Calculated properties

- W3MoSe4Te4 in Pm: rev-vdW-DF2 average DOS within approximately ±0.4 eV of the Fermi level 0.300 states/eV per atom